Relaxed structures from a DFT study of these cases:
- HfCl4 adsorbed on a full inhibitor layer of methanethiol (bound by MeSH + OH* → CH3S* + H2O; 3.3 per nm²) on amorphous HfO2 with 6.7 OH per nm²
- the reaction O-H* + HfCl4 → O-HfCl3* + HCl at a full inhibitor layer of methanethiol (bound by MeSH + OH* → CH3S* + H2O; 3.3 per nm²) on amorphous HfO2 with 6.7 OH per nm²
- the reaction HfCl4 → HfCl3* + Cl* at a full inhibitor layer of methanethiol (bound by MeSH + OH* → CH3S* + H2O; 3.3 per nm²) on amorphous HfO2 with 6.7 OH per nm²
- the reaction [CH3S]* + HfCl4 → Cl* + [CH3S]HfCl3 at a full inhibitor layer of methanethiol (bound by MeSH + OH* → CH3S* + H2O; 3.3 per nm²) on amorphous HfO2 with 6.7 OH per nm²
- HfCl4 adsorbed on a full inhibitor layer of methanethiol (bound by MeSH + OH* → CH3S* + H2O; 3.3 per nm²), less one molecule per cell, on amorphous HfO2 with 6.7 OH per nm²
- the reaction HfCl4 → HfCl3* + Cl* at a full inhibitor layer of methanethiol (bound by MeSH + OH* → CH3S* + H2O; 3.3 per nm²), less one molecule per cell, on amorphous HfO2 with 6.7 OH per nm²
- the reaction [CH3S]* + HfCl4 → Cl* + [CH3S]HfCl3 at a full inhibitor layer of methanethiol (bound by MeSH + OH* → CH3S* + H2O; 3.3 per nm²), less one molecule per cell, on amorphous HfO2 with 6.7 OH per nm²
- the reaction O-H* + HfCl4 → O-HfCl3* + HCl at a full inhibitor layer of methanethiol (bound by MeSH + OH* → CH3S* + H2O; 3.3 per nm²), less one molecule per cell, on amorphous HfO2 with 6.7 OH per nm²

They can include metastable forms and reference structures, such as a clean host or a free molecule. Learned potentials proposed many of the starting structures, and made any amorphous part.

A slab (C3H20Hf28O60S3), relaxed in r2SCAN+rVV10 with the first 49 atoms held:
114
Lattice="11.0452 0 0 -0.3012 10.8186 0 0 0 27.5" pbc="T T F"
H 3.936 6.808 6
O 4.147 7.473 6.655
H 0.503 1.544 7.021
H 2.618 3.776 7.005
O 1.034 0.885 7.479
O 1.971 3.436 7.627
H 6.892 8.544 7.691
O 1.544 9.102 7.869
O 9.528 8.735 8.066
Hf 3.057 7.979 8.209
H 4.377 10.627 8.22
O 2.018 6.307 8.3
O 4.565 9.685 8.312
O 6.901 8.257 8.61
Hf -0.088 9.996 8.559
O 10.165 4.413 8.75
Hf 2.333 1.742 8.914
O 4.261 1.958 8.916
Hf 1.026 4.792 8.981
H 6.879 6.044 8.958
O 9.872 0.572 9.287
O 6.962 5.309 9.578
O 7.571 2.533 9.751
Hf 8.725 8.243 9.782
O 1.72 0.124 9.932
Hf 5.617 9.168 10.042
O 1.548 3.061 10.13
Hf 8.717 4.309 10.109
O 3.958 7.954 10.117
Hf 5.618 2.347 10.356
O 9.403 6.454 10.389
O 10.53 9.066 10.431
O 5.564 0.263 10.567
Hf 8.797 1.012 10.78
O 7.66 9.826 10.836
O 0.983 5.385 10.872
O 5.046 4.194 10.951
O 6.887 7.56 10.973
O 9.74 2.813 11.215
Hf 6.206 5.764 11.69
O 1.466 8.172 11.661
Hf 0.733 10.249 11.7
Hf -0.152 6.857 11.828
Hf 0.517 3.438 11.92
O 7.726 4.499 11.956
O 4.279 2.079 12.061
O 6.846 1.814 12.203
Hf 3.387 7.977 12.179
O 5.192 9.052 12.168
O 9.971 0.189 12.259
O 1.007 1.501 12.361
O 4.187 6.155 12.368
O 10.284 5.033 12.614
O 2.802 10.187 12.587
Hf 5.129 0.316 12.681
Hf 7.385 8.718 12.733
Hf 4.027 3.961 12.806
O 9.402 8.122 12.798
O 2.042 4.133 13.183
O 6.859 6.857 13.381
O 6.66 10.449 13.534
Hf 7.387 3.183 13.596
O 5.778 4.396 13.623
O 0.425 9.893 13.714
O 0.385 6.852 13.919
Hf 10.78 1.072 13.995
O 8.841 1.791 14.273
O -0.022 3.144 14.268
O 3.028 8.068 14.259
O 3.792 2.769 14.531
O 4.42 0.162 14.642
Hf 10.275 5.126 14.598
Hf 10.129 8.604 14.749
Hf 2.223 10.093 14.742
O 8.283 4.729 14.819
O 7.894 8.708 14.912
O 6.47 1.929 15.05
H 4.828 7.587 15.047
Hf 7.882 0.248 15.149
O 1.577 1.165 15.065
Hf 1.939 3.328 15.146
Hf 7.474 6.652 15.261
O 9.576 10.533 15.346
O 3.301 5.217 15.407
Hf 1.886 6.827 15.417
O 9.489 6.829 15.623
O 5.432 7.187 15.697
O 0.91 8.594 15.841
O 0.822 5.031 15.857
Hf 4.633 1.716 15.998
H 6.313 3.605 16.609
O 5.366 3.618 16.794
Hf 4.606 5.608 16.825
O 2.88 2.689 16.942
O 6.771 5.894 17.117
O 3.072 7.105 17.139
S 3.111 10.406 17.211
S 6.747 0.464 17.407
H 3.195 8.025 17.437
H 5.902 8.925 17.594
H 1.415 0.821 17.719
H 3.023 3.255 17.727
H 7.272 5.327 17.71
H 0.959 9.909 18.127
C 1.61 10.782 18.165
C 6.297 9.683 18.268
H 7.279 9.388 18.633
S 3.98 4.845 19.129
H 5.617 9.81 19.108
H 2.188 0.186 19.194
H 2.077 6.348 19.289
C 2.866 6.022 19.961
H 3.429 6.889 20.305
H 2.431 5.522 20.825

A slab (C3H20Hf28O60S3), relaxed in r2SCAN+rVV10 with the first 49 atoms held:
114
Lattice="11.0452 0 0 -0.3012 10.8186 0 0 0 27.5" pbc="T T F"
H 3.936 6.808 6
O 4.147 7.473 6.655
H 0.503 1.544 7.021
H 2.618 3.776 7.005
O 1.034 0.885 7.479
O 1.971 3.436 7.627
H 6.892 8.544 7.691
O 1.544 9.102 7.869
O 9.528 8.735 8.066
Hf 3.057 7.979 8.209
H 4.377 10.627 8.22
O 2.018 6.307 8.3
O 4.565 9.685 8.312
O 6.901 8.257 8.61
Hf -0.088 9.996 8.559
O 10.165 4.413 8.75
Hf 2.333 1.742 8.914
O 4.261 1.958 8.916
Hf 1.026 4.792 8.981
H 6.879 6.044 8.958
O 9.872 0.572 9.287
O 6.962 5.309 9.578
O 7.571 2.533 9.751
Hf 8.725 8.243 9.782
O 1.72 0.124 9.932
Hf 5.617 9.168 10.042
O 1.548 3.061 10.13
Hf 8.717 4.309 10.109
O 3.958 7.954 10.117
Hf 5.618 2.347 10.356
O 9.403 6.454 10.389
O 10.53 9.066 10.431
O 5.564 0.263 10.567
Hf 8.797 1.012 10.78
O 7.66 9.826 10.836
O 0.983 5.385 10.872
O 5.046 4.194 10.951
O 6.887 7.56 10.973
O 9.74 2.813 11.215
Hf 6.206 5.764 11.69
O 1.466 8.172 11.661
Hf 0.733 10.249 11.7
Hf -0.152 6.857 11.828
Hf 0.517 3.438 11.92
O 7.726 4.499 11.956
O 4.279 2.079 12.061
O 6.846 1.814 12.203
Hf 3.387 7.977 12.179
O 5.192 9.052 12.168
O 9.972 0.189 12.258
O 1.007 1.502 12.361
O 4.185 6.154 12.363
O 10.284 5.033 12.614
O 2.802 10.187 12.587
Hf 5.13 0.316 12.68
Hf 7.385 8.718 12.733
Hf 4.027 3.961 12.806
O 9.402 8.122 12.799
O 2.042 4.131 13.183
O 6.86 6.856 13.381
O 6.661 10.449 13.534
Hf 7.388 3.183 13.595
O 5.779 4.395 13.624
O 0.426 9.893 13.714
O 0.385 6.852 13.918
Hf 10.78 1.072 13.995
O 8.842 1.792 14.274
O -0.023 3.144 14.269
O 3.029 8.07 14.258
O 3.792 2.769 14.532
O 4.421 0.162 14.642
Hf 10.276 5.126 14.599
Hf 10.129 8.605 14.75
Hf 2.224 10.092 14.742
O 8.284 4.728 14.82
O 7.894 8.708 14.913
H 4.831 7.588 15.047
Hf 7.882 0.249 15.149
O 1.576 1.164 15.065
O 6.471 1.93 15.051
Hf 1.938 3.325 15.146
Hf 7.474 6.653 15.261
O 9.576 10.533 15.347
O 3.302 5.217 15.404
Hf 1.885 6.828 15.417
O 9.49 6.829 15.624
O 5.434 7.189 15.698
O 0.911 8.594 15.841
O 0.823 5.032 15.858
Hf 4.633 1.715 15.999
H 6.311 3.602 16.587
O 5.369 3.617 16.796
Hf 4.605 5.605 16.821
O 2.88 2.686 16.941
O 6.772 5.891 17.115
O 3.073 7.107 17.134
S 3.112 10.408 17.21
S 6.748 0.462 17.407
H 3.196 8.027 17.433
H 5.889 8.926 17.603
H 1.358 0.755 17.655
H 3.029 3.256 17.724
H 7.275 5.316 17.698
H 1.011 9.885 18.225
C 1.612 10.79 18.164
C 6.299 9.682 18.272
H 7.283 9.38 18.625
S 3.956 4.847 19.12
H 5.632 9.814 19.12
H 2.198 0.305 19.16
H 1.855 6.055 19.283
C 2.759 5.989 19.883
H 3.191 6.983 19.986
H 2.516 5.604 20.871

A slab (C3Cl3H19Hf29O60S3), relaxed in r2SCAN+rVV10 with the first 49 atoms held:
117
Lattice="11.0452 0 0 -0.3012 10.8186 0 0 0 30" pbc="T T F"
H 3.936 6.808 6
O 4.147 7.473 6.655
H 0.503 1.544 7.021
H 2.618 3.776 7.005
O 1.034 0.885 7.479
O 1.971 3.436 7.627
H 6.892 8.544 7.691
O 1.544 9.102 7.87
O 9.528 8.735 8.066
Hf 3.057 7.979 8.209
H 4.377 10.627 8.22
O 2.018 6.307 8.3
O 4.565 9.685 8.312
O 6.901 8.257 8.61
Hf -0.088 9.996 8.559
O 10.165 4.413 8.75
Hf 2.333 1.742 8.914
O 4.261 1.958 8.916
Hf 1.026 4.792 8.981
H 6.879 6.044 8.958
O 9.872 0.572 9.287
O 6.962 5.309 9.578
O 7.571 2.533 9.751
Hf 8.725 8.243 9.782
O 1.72 0.124 9.932
Hf 5.617 9.168 10.042
O 1.548 3.061 10.13
Hf 8.717 4.309 10.109
O 3.958 7.954 10.117
Hf 5.618 2.347 10.356
O 9.403 6.454 10.389
O 10.53 9.066 10.431
O 5.564 0.263 10.567
Hf 8.797 1.012 10.78
O 7.66 9.826 10.836
O 0.983 5.385 10.872
O 5.046 4.194 10.951
O 6.887 7.56 10.973
O 9.74 2.813 11.216
Hf 6.206 5.764 11.69
O 1.466 8.172 11.661
Hf 0.733 10.249 11.7
Hf -0.152 6.857 11.828
Hf 0.517 3.438 11.92
O 7.726 4.499 11.956
O 4.279 2.079 12.061
O 6.846 1.814 12.203
Hf 3.387 7.977 12.179
O 5.192 9.052 12.168
O 9.966 0.183 12.26
O 4.159 6.146 12.347
O 1.001 1.493 12.36
O 10.323 5.032 12.646
O 2.797 10.194 12.595
Hf 5.131 0.315 12.688
Hf 7.401 8.738 12.718
Hf 4.03 3.965 12.8
O 9.4 8.091 12.824
O 2.056 4.127 13.19
O 6.739 6.927 13.333
Hf 7.381 3.196 13.594
O 5.781 4.427 13.61
O 6.668 10.433 13.576
O 0.411 9.869 13.728
Hf 10.785 1.066 14
O 0.307 6.864 14.004
O 8.857 1.819 14.272
O 0.006 3.139 14.275
O 3.039 8.068 14.252
O 3.829 2.789 14.543
O 4.423 0.185 14.646
O 8.266 4.817 14.656
Hf 10.292 5.063 14.651
Hf 10.156 8.577 14.806
Hf 2.229 10.106 14.752
O 7.951 8.632 14.907
O 6.486 1.936 15.037
H 4.811 7.57 15.04
O 1.587 1.163 15.056
Hf 7.89 0.296 15.166
Hf 1.977 3.322 15.161
Hf 7.407 6.662 15.164
O 9.569 10.527 15.335
Hf 1.938 6.834 15.447
O 3.387 5.235 15.462
O 5.44 7.202 15.688
O 0.924 5.053 15.826
O 9.436 6.716 15.896
O 0.932 8.594 15.863
Hf 4.673 1.735 16.019
O 5.439 3.662 16.829
O 2.924 2.695 16.945
Hf 4.679 5.626 16.867
H 6.39 3.613 16.993
O 6.999 5.982 17.123
O 3.121 7.145 17.14
S 3.12 10.43 17.205
Cl 9.673 3.829 17.267
S 6.75 0.506 17.419
H 3.219 8.062 17.457
H 5.981 8.956 17.638
H 1.392 0.804 17.704
H 3.061 3.278 17.725
Hf 8.772 5.972 17.919
H 1.005 9.909 18.196
C 1.627 10.802 18.175
C 6.27 9.752 18.324
Cl 9.682 8.067 18.593
H 7.218 9.517 18.801
S 3.924 4.874 19.117
H 5.494 9.882 19.075
H 2.222 0.262 19.185
H 1.823 6.091 19.191
C 2.686 5.993 19.846
H 3.116 6.977 20.025
Cl 8.181 5.263 20.067
H 2.375 5.564 20.797

A slab (C3Cl4H20Hf29O60S3), relaxed in r2SCAN+rVV10 with the first 49 atoms held:
119
Lattice="11.0452 0 0 -0.3012 10.8186 0 0 0 30" pbc="T T F"
H 3.936 6.808 6
O 4.147 7.473 6.655
H 0.503 1.544 7.021
H 2.618 3.776 7.005
O 1.034 0.885 7.479
O 1.971 3.436 7.627
H 6.892 8.544 7.691
O 1.544 9.102 7.87
O 9.528 8.735 8.066
Hf 3.057 7.979 8.209
H 4.377 10.627 8.22
O 2.018 6.307 8.3
O 4.565 9.685 8.312
O 6.901 8.257 8.61
Hf -0.088 9.996 8.559
O 10.165 4.413 8.75
Hf 2.333 1.742 8.914
O 4.261 1.958 8.916
Hf 1.026 4.792 8.981
H 6.879 6.044 8.958
O 9.872 0.572 9.287
O 6.962 5.309 9.578
O 7.571 2.533 9.751
Hf 8.725 8.243 9.782
O 1.72 0.124 9.932
Hf 5.617 9.168 10.042
O 1.548 3.061 10.13
Hf 8.717 4.309 10.109
O 3.958 7.954 10.117
Hf 5.618 2.347 10.356
O 9.403 6.454 10.389
O 10.53 9.066 10.431
O 5.564 0.263 10.567
Hf 8.797 1.012 10.78
O 7.66 9.826 10.836
O 0.983 5.385 10.872
O 5.046 4.194 10.951
O 6.887 7.56 10.973
O 9.74 2.813 11.216
Hf 6.206 5.764 11.69
O 1.466 8.172 11.661
Hf 0.733 10.249 11.7
Hf -0.152 6.857 11.828
Hf 0.517 3.438 11.92
O 7.726 4.499 11.956
O 4.279 2.079 12.061
O 6.846 1.814 12.203
Hf 3.387 7.977 12.179
O 5.192 9.052 12.168
O 9.996 0.171 12.271
O 1.001 1.479 12.339
O 4.154 6.159 12.399
O 2.837 10.232 12.525
Hf 5.229 0.343 12.646
O 10.245 5.04 12.568
Hf 7.389 8.708 12.736
Hf 4.001 3.937 12.832
O 9.395 8.101 12.809
O 2.038 4.163 13.246
O 6.808 6.865 13.357
Hf 7.378 3.193 13.607
O 5.762 4.4 13.62
O 6.717 10.451 13.552
O 0.477 9.806 13.794
O 0.369 6.814 13.898
Hf 10.795 1.081 14.022
O 0.006 3.187 14.132
O 8.857 1.803 14.242
O 2.957 8.159 14.248
Hf 10.235 5.051 14.548
O 4.527 0.233 14.586
O 3.793 2.804 14.606
Hf 2.376 10.248 14.574
O 8.258 4.743 14.744
Hf 10.076 8.574 14.764
O 1.7 1.174 14.889
O 7.89 8.638 14.898
H 4.746 7.505 14.972
O 6.516 1.955 15.06
Hf 7.901 0.289 15.178
Hf 7.379 6.625 15.244
Hf 1.901 3.265 15.278
Hf 1.956 6.764 15.337
O 9.566 10.503 15.283
O 3.129 5.106 15.586
O 5.345 7.082 15.605
O 9.421 6.739 15.651
Hf 4.702 1.746 16.039
O 0.579 5.31 16.087
O 0.56 8.055 16.193
O 5.376 3.629 16.84
Cl -0.032 2.444 16.863
H 6.336 3.638 16.936
Hf 4.6 5.597 16.943
O 2.988 2.646 16.999
O 3.104 7.153 17.027
O 6.709 5.947 17.093
S 3.104 10.326 17.084
H 3.216 8.077 17.318
S 6.708 0.518 17.419
Hf 10.618 6.695 17.481
H 1.147 0.285 17.573
H 2.429 2.287 17.695
H 7.33 5.562 17.742
H 6.073 8.985 17.917
Cl 9.163 8.536 18.037
C 1.627 10.583 18.124
Cl 9.22 4.924 18.345
H 1.267 9.608 18.446
C 6.148 9.9 18.503
H 2.214 0.343 19.003
H 5.222 10.063 19.048
H 6.988 9.832 19.188
S 4.363 5.295 19.348
Cl 0.968 6.816 19.357
H 3.69 7.637 19.507
C 4.324 6.964 20.083
H 5.335 7.361 20.152
H 3.906 6.875 21.084

A slab (C3Cl4H20Hf29O60S3), relaxed in r2SCAN+rVV10 with the first 49 atoms held:
119
Lattice="11.0452 0 0 -0.3012 10.8186 0 0 0 30" pbc="T T F"
H 3.936 6.808 6
O 4.147 7.473 6.655
H 0.503 1.544 7.021
H 2.618 3.776 7.005
O 1.034 0.885 7.479
O 1.971 3.436 7.627
H 6.892 8.544 7.691
O 1.544 9.102 7.87
O 9.528 8.735 8.066
Hf 3.057 7.979 8.209
H 4.377 10.627 8.22
O 2.018 6.307 8.3
O 4.565 9.685 8.312
O 6.901 8.257 8.61
Hf -0.088 9.996 8.559
O 10.165 4.413 8.75
Hf 2.333 1.742 8.914
O 4.261 1.958 8.916
Hf 1.026 4.792 8.981
H 6.879 6.044 8.958
O 9.872 0.572 9.287
O 6.962 5.309 9.578
O 7.571 2.533 9.751
Hf 8.725 8.243 9.782
O 1.72 0.124 9.932
Hf 5.617 9.168 10.042
O 1.548 3.061 10.13
Hf 8.717 4.309 10.109
O 3.958 7.954 10.117
Hf 5.618 2.347 10.356
O 9.403 6.454 10.389
O 10.53 9.066 10.431
O 5.564 0.263 10.567
Hf 8.797 1.012 10.78
O 7.66 9.826 10.836
O 0.983 5.385 10.872
O 5.046 4.194 10.951
O 6.887 7.56 10.973
O 9.74 2.813 11.216
Hf 6.206 5.764 11.69
O 1.466 8.172 11.661
Hf 0.733 10.249 11.7
Hf -0.152 6.857 11.828
Hf 0.517 3.438 11.92
O 7.726 4.499 11.956
O 4.279 2.079 12.061
O 6.846 1.814 12.203
Hf 3.387 7.977 12.179
O 5.192 9.052 12.168
O 9.993 0.17 12.272
O 1 1.477 12.338
O 4.154 6.158 12.398
O 2.836 10.232 12.526
Hf 5.223 0.342 12.647
O 10.245 5.04 12.566
Hf 7.388 8.709 12.737
Hf 4.004 3.938 12.838
O 9.393 8.098 12.812
O 2.039 4.159 13.239
O 6.801 6.866 13.362
Hf 7.378 3.19 13.607
O 5.764 4.4 13.63
O 6.715 10.451 13.554
O 0.477 9.806 13.795
O 0.371 6.812 13.893
Hf 10.792 1.08 14.022
O 0.006 3.185 14.121
O 8.855 1.805 14.244
O 2.973 8.164 14.25
Hf 10.238 5.047 14.546
O 4.529 0.228 14.587
O 3.792 2.792 14.606
Hf 2.375 10.248 14.581
O 8.264 4.74 14.738
Hf 10.075 8.576 14.764
O 1.697 1.177 14.889
O 7.892 8.635 14.897
H 4.76 7.558 15.044
O 6.514 1.961 15.072
Hf 7.896 0.292 15.182
Hf 7.386 6.625 15.243
Hf 1.901 3.267 15.264
Hf 1.965 6.756 15.309
O 9.562 10.503 15.282
O 3.164 5.115 15.522
O 9.43 6.733 15.652
O 5.359 7.104 15.655
Hf 4.69 1.733 16.048
O 0.599 5.298 16.073
O 0.573 8.055 16.181
Cl -0.054 2.449 16.843
H 6.343 3.616 16.824
O 5.381 3.592 16.888
Hf 4.614 5.571 16.924
O 2.981 2.675 16.997
O 6.734 5.848 17.055
O 3.043 7.047 17.051
S 3.093 10.338 17.084
S 6.698 0.488 17.42
Hf 10.648 6.708 17.474
H 1.148 0.351 17.555
H 3.063 7.844 17.596
H 2.418 2.311 17.689
H 7.39 5.454 17.667
H 6.018 8.948 17.874
Cl 9.171 8.534 18.012
C 1.61 10.623 18.108
Cl 9.26 4.929 18.36
H 1.219 9.654 18.415
C 6.13 9.848 18.476
H 2.199 0.361 18.999
H 5.22 10.018 19.046
H 6.983 9.747 19.141
S 4.331 5.691 19.341
H 5.989 3.89 19.427
Cl 0.975 6.891 19.365
C 5.787 4.798 19.994
H 6.665 5.443 19.985
H 5.565 4.525 21.025

A slab (C3H20Hf28O60S3), relaxed in r2SCAN+rVV10 with the first 49 atoms held:
114
Lattice="11.0452 0 0 -0.3012 10.8186 0 0 0 27.5" pbc="T T F"
H 3.936 6.808 6
O 4.147 7.473 6.655
H 0.503 1.544 7.021
H 2.618 3.776 7.005
O 1.034 0.885 7.479
O 1.971 3.436 7.627
H 6.892 8.544 7.691
O 1.544 9.102 7.869
O 9.528 8.735 8.066
Hf 3.057 7.979 8.209
H 4.377 10.627 8.22
O 2.018 6.307 8.3
O 4.565 9.685 8.312
O 6.901 8.257 8.61
Hf -0.088 9.996 8.559
O 10.165 4.413 8.75
Hf 2.333 1.742 8.914
O 4.261 1.958 8.916
Hf 1.026 4.792 8.981
H 6.879 6.044 8.958
O 9.872 0.572 9.287
O 6.962 5.309 9.578
O 7.571 2.533 9.751
Hf 8.725 8.243 9.782
O 1.72 0.124 9.932
Hf 5.617 9.168 10.042
O 1.548 3.061 10.13
Hf 8.717 4.309 10.109
O 3.958 7.954 10.117
Hf 5.618 2.347 10.356
O 9.403 6.454 10.389
O 10.53 9.066 10.431
O 5.564 0.263 10.567
Hf 8.797 1.012 10.78
O 7.66 9.826 10.836
O 0.983 5.385 10.872
O 5.046 4.194 10.951
O 6.887 7.56 10.973
O 9.74 2.813 11.215
Hf 6.206 5.764 11.69
O 1.466 8.172 11.661
Hf 0.733 10.249 11.7
Hf -0.152 6.857 11.828
Hf 0.517 3.438 11.92
O 7.726 4.499 11.956
O 4.279 2.079 12.061
O 6.846 1.814 12.203
Hf 3.387 7.977 12.179
O 5.192 9.052 12.168
O 9.972 0.189 12.258
O 1.007 1.5 12.36
O 4.187 6.154 12.365
O 10.281 5.033 12.611
O 2.804 10.186 12.587
Hf 5.127 0.315 12.68
Hf 7.385 8.718 12.732
Hf 4.028 3.963 12.808
O 9.402 8.124 12.799
O 2.043 4.131 13.18
O 6.859 6.856 13.382
O 6.661 10.45 13.532
Hf 7.39 3.18 13.592
O 5.78 4.393 13.627
O 0.427 9.896 13.715
O 0.384 6.851 13.917
Hf 10.779 1.072 13.995
O 8.841 1.79 14.276
O -0.026 3.144 14.259
O 3.03 8.07 14.261
O 3.789 2.762 14.527
O 4.422 0.154 14.644
Hf 10.274 5.127 14.596
Hf 2.224 10.086 14.747
O 8.282 4.727 14.822
Hf 10.132 8.605 14.751
O 7.891 8.709 14.913
O 6.469 1.924 15.047
Hf 7.879 0.246 15.149
O 1.575 1.17 15.068
Hf 1.934 3.324 15.138
H 4.831 7.589 15.065
Hf 7.475 6.655 15.261
O 9.576 10.532 15.347
O 3.31 5.22 15.387
Hf 1.887 6.821 15.418
O 9.49 6.829 15.622
O 5.437 7.184 15.711
O 0.824 5.025 15.847
O 0.913 8.593 15.838
Hf 4.627 1.71 15.993
H 6.319 3.587 16.513
O 5.39 3.609 16.773
Hf 4.618 5.583 16.813
O 2.89 2.718 16.947
O 6.782 5.877 17.115
O 3.046 7.052 17.145
S 3.093 10.428 17.217
S 6.736 0.446 17.408
H 3.139 7.92 17.569
H 5.855 8.914 17.551
H 1.369 0.828 17.661
H 3.007 3.32 17.708
H 7.308 5.284 17.658
C 1.884 0.005 18.149
C 6.283 9.645 18.232
H 0.951 9.937 18.156
H 7.271 9.324 18.558
S 3.854 5.073 19.139
H 5.631 9.758 19.095
H 2.154 0.283 19.166
H 5.136 2.988 19.204
C 5 3.846 19.861
H 5.972 4.299 20.057
H 4.577 3.515 20.808

A slab (C3Cl4H20Hf29O60S3), relaxed in r2SCAN+rVV10 with the first 49 atoms held:
119
Lattice="11.0452 0 0 -0.3012 10.8186 0 0 0 30" pbc="T T F"
H 3.936 6.808 6
O 4.147 7.473 6.655
H 0.503 1.544 7.021
H 2.618 3.776 7.005
O 1.034 0.885 7.479
O 1.971 3.436 7.627
H 6.892 8.544 7.691
O 1.544 9.102 7.87
O 9.528 8.735 8.066
Hf 3.057 7.979 8.209
H 4.377 10.627 8.22
O 2.018 6.307 8.3
O 4.565 9.685 8.312
O 6.901 8.257 8.61
Hf -0.088 9.996 8.559
O 10.165 4.413 8.75
Hf 2.333 1.742 8.914
O 4.261 1.958 8.916
Hf 1.026 4.792 8.981
H 6.879 6.044 8.958
O 9.872 0.572 9.287
O 6.962 5.309 9.578
O 7.571 2.533 9.751
Hf 8.725 8.243 9.782
O 1.72 0.124 9.932
Hf 5.617 9.168 10.042
O 1.548 3.061 10.13
Hf 8.717 4.309 10.109
O 3.958 7.954 10.117
Hf 5.618 2.347 10.356
O 9.403 6.454 10.389
O 10.53 9.066 10.431
O 5.564 0.263 10.567
Hf 8.797 1.012 10.78
O 7.66 9.826 10.836
O 0.983 5.385 10.872
O 5.046 4.194 10.951
O 6.887 7.56 10.973
O 9.74 2.813 11.216
Hf 6.206 5.764 11.69
O 1.466 8.172 11.661
Hf 0.733 10.249 11.7
Hf -0.152 6.857 11.828
Hf 0.517 3.438 11.92
O 7.726 4.499 11.956
O 4.279 2.079 12.061
O 6.846 1.814 12.203
Hf 3.387 7.977 12.179
O 5.192 9.052 12.168
O 9.958 0.179 12.257
O 0.997 1.494 12.347
O 4.17 6.148 12.36
O 10.298 5.034 12.604
O 2.804 10.187 12.59
Hf 5.126 0.312 12.673
Hf 7.378 8.728 12.737
Hf 4.041 3.96 12.814
O 9.392 8.105 12.796
O 2.061 4.114 13.196
O 6.817 6.878 13.374
Hf 7.381 3.186 13.616
O 5.787 4.417 13.62
O 6.638 10.458 13.558
O 0.412 9.879 13.703
O 0.397 6.852 13.921
Hf 10.763 1.065 13.981
O -0.02 3.137 14.249
O 8.826 1.78 14.278
O 3.03 8.074 14.262
O 4.404 0.192 14.648
O 3.843 2.826 14.608
Hf 10.3 5.127 14.586
O 8.323 4.73 14.73
Hf 10.122 8.591 14.748
Hf 2.205 10.081 14.732
O 7.899 8.711 14.9
O 1.557 1.15 15.019
O 6.463 1.999 15.135
Hf 1.937 3.297 15.143
H 4.86 7.671 15.143
Hf 7.893 0.233 15.167
Hf 7.473 6.617 15.225
Hf 1.904 6.829 15.431
O 9.58 10.529 15.351
O 3.365 5.275 15.491
O 9.482 6.815 15.618
O 0.859 5.014 15.837
O 5.456 7.234 15.775
O 0.903 8.591 15.834
Hf 4.649 1.657 16.037
O 2.859 2.552 16.877
O 6.763 5.613 16.88
Hf 4.568 5.732 16.958
O 3.052 7.2 17.171
S 3.093 10.348 17.192
H 6.161 3.6 17.254
S 6.724 0.436 17.384
O 5.207 3.623 17.426
H 3.19 8.138 17.425
H 1.239 0.549 17.576
H 7.284 5.22 17.596
H 5.985 8.892 17.673
H 2.56 2.526 17.792
C 1.572 10.679 18.134
H 1.046 9.735 18.262
C 6.279 9.707 18.33
S 2.868 4.629 18.837
H 7.239 9.493 18.798
H 2.139 0.279 19.103
H 5.522 9.853 19.097
Cl 5.483 6.412 19.346
Cl 7.508 3.677 19.45
H 1.435 6.445 19.389
Hf 5.125 3.841 19.761
Cl 4.515 1.568 19.877
C 2.22 5.925 19.934
H 3.008 6.622 20.211
H 1.81 5.45 20.822
Cl 4.81 4.32 22.013
